BeF$_6$Pb in P$\bar{1}$, no. 2 | r2SCAN | relative mass loss Δm/m$_0$ for the first F$_2$ release step: 5.8 %
AgF3 in P6122 | r2SCAN | relative mass loss Δm/m$_0$ for the first F$_2$ release step: 3.8 %